Computed values

CoPt2Ni (space group Pmm2) by DFT (PBEsol) -> incompressibility 254 GPa
VNi2Zn intermetallic (space group #123), (110)-oriented surface, 7.2-Å-thick slab by HISS -> D(E) averaged from about 0.2 eV below to about 0.2 eV above E_F 0.416 states/eV per atom